formula, symmetry, functional, result
orthorhombic CaScO₄N, "Cmm2, No. 35", DFT-HSE06, calculated E_gap 3.34 eV
orthorhombic SnGeS₂, "Pmc2₁, No. 26", G0W0@r2SCAN, G0W0-corrected r2SCAN minimum direct band gap 2.12 eV; lowest direct bandgap relative to the fundamental bandgap (one-shot GW from r2SCAN) 0.48 eV
orthorhombic MnYCsSe₃, "Cmcm, No. 63", r2SCAN+rVV10, volume per atom 30.2 Å^3/atom
Ruddlesden-Popper ZrSr₂O₄, -, r2SCAN+rVV10, calculated density 5.11 g/cm³; signed distance to the hull of all other phases (positive above) 39 meV/atom; E_coh 6.48 eV per atom
monoclinic Cd₅PtSr₃, "C2, No. 5", DFT-r2SCAN, signed distance to the hull of all other phases (positive above) 48 meV/atom
K2CaTa2O7, I4/mmm, DFT-r2SCAN, net magnetization 0.00 μ_B/atom
trigonal InLiCs₂F₆, "P3̄m1, No. 164", DFT-HSE06, calculated E_gap 7.82 eV
orthorhombic TiCsF₅, "Pnma, No. 62", DFT-r2SCAN, volume per atom 17.9 Å^3/atom